DFT results

| Compound | Case | experiment | Functional | Calculated smallest direct gap [eV] |
|---|---|---|---|---|
| monoclinic gallium oxide | -0.8% [100] uniaxial strain | unstrained Ga2O3 (β, C2/m): smallest direct gap 4.9 eV (ARPES) | HSE06 hybrid DFT | 4.162 |